First-principles data

With PBEsol, we obtain for the (110) surface of cubic BAs (space group F-43m) (11.8 Å film) an EA of 5.05 eV. With r2SCAN, we obtain for a (0001) slab of quartz (silica) (space group P3₁21) (d_slab = 12.7 Å) an EA of 4.46 eV. Measurements on SiO2 (amorphous) find an electron affinity of 0.9 eV (300 K, approximate). With rev-vdW-DF2, we obtain for a two-dimensional crystal of epsilon-gallium telluride (3-layer slab) an EA of 4.32 eV. Calculations on the (10-10) surface of wurtzite CdS (space group P63mc) (7.3 Å film) with PBE yield an EA of 4.35 eV. As measured, CdS (P63mc) has an electron affinity of 4.5 eV (n-type). With PBE+D3, we obtain for a CsKTe₃(110) slab (space group Cmc2₁) (d_slab = 20.8 Å) an EA of 3.72 eV. Calculations on a CaHgF₄(100) slab (space group Cmmm) (d_slab = 10.9 Å) with PBE+D3 yield an EA of 5.63 eV. Calculations on a cubic scandium nitride(001) slab (d_slab = 6.7 Å) with PBE yield an EA of 3.38 eV. With RPBE, we obtain for a slab cut parallel to the (010) plane of YScInN₃ (approximately 7 Å thick, indexed in the ordered unit cell, with Lu on the outermost Y sites) an EA of 2.64 eV.